- InAlSe2 (space group I4/mcm), (100) surface, 4.1 Å film: hybrid DFT (HSE06) (remark: doubtful) IP 5.75 eV